DFT results

optB88-vdW run on orthorhombic ordered In0.5Ga0.5P in Cmmm finished: ΔE_mix vs. P42/mnm GaP and P42/mnm InP = 15.48 meV per atom